First-principles data

Formula & System & Method & Remark & Distance from the Cd atom to its nearest neighbour, O (charge +2) [Å] & Displacement of the Cd atom from the lattice site (charge +2) [Å] & Distance from the Cd atom to its nearest neighbour, O (charge 0) [Å] & Displacement of the Cd atom from the lattice site (charge 0) [Å] & Distance from the Cd atom to its nearest neighbour, O (charge -2) [Å] & Displacement of the Cd atom from the lattice site (charge -2) [Å] \\
\hline
zircon-type O4SiZr & substitutional Cd on the Zr site (Cd_Zr) & hybrid DFT (HSE06) & this charge state isn't settled & 2.05 & 0.37 & 2.15 & 0.24 & 2.23 & 0.00 \\